Task: estimate the HSE06 + SOC result for SrMg2Bi2 (#164).
Answer: effective mass of electrons 0.05 m_0

Q: What does r²SCAN+rVV10 give for Na5InCl6 (#12)?
A: The mean Na Bader volume is 9.3 Å³, the mean In Bader volume is 27.8 Å³ and the mean Cl Bader volume is 34.5 Å³.